Computed values

Zr₂PbGeS₆Se₂ in Cm, (100) plane strained biaxially by +0.5%; r²SCAN+D3(BJ); volume 23.8 Å3/atom
KTlPb2Cl6 in R3, +2% biaxial strain in the (10-10) plane; DFT-r2SCAN; ε_s 19.4